First-principles data

crystal & system & theory & remark & decadic logarithm of the rate coefficient in s⁻¹ for reaction out of the adsorbed state at 250 °C \\
\hline
non-crystalline SiO$_2$ with 4.1 surface OH groups per square nanometer & reaction Ru(tmm)(CO)3 → Ru(tmm)(CO)2* + CO (Ru(tmm)(CO)3 = tricarbonyl(trimethylenemethane)ruthenium) at a full inhibitor layer of benzotriazole (bound by benzotriazole + OH* → C6H4N3* + H2O; 2.1 per nm²), less one molecule per cell,, 1.45 nm² cell, gas at 10 Pa & transition-state theory on HSE06-D3(BJ)//r2SCAN+rVV10 & not checked against measurements; a lower path may exist; from a constrained structure, not a true saddle; one patch of a glass that a learned potential made; the reference layer relaxed to a lower form; the slab has a lower form; with estimated vibrations & -8.9 \\